First-principles data

crystal & case & functional & remark & ΔE$_{rxn}$ (species adsorbed separately) [eV] \\
\hline
Ru(0001): BH$_2$OC(CF$_3$)(CHC(CF$_3$)(O))* -> BHOC(CF$_3$)(CHC(CF$_3$)(O))* + H* & - & rev-vdW-DF2 & not checked against measurements & -0.27 \\
reaction OH* → H* + O* on Si-terminated tetragonal MoSi2(112) precovered with 7.3 O per nm² & 1.24 nm² cell & RPBE//rev-vdW-DF2 & not checked against measurements; the surface itself rearranges; the layer rearranges into a lower form than its reference; the layer has a lower arrangement that the search missed; may include a further rebuilding of the surface & -1.10 \\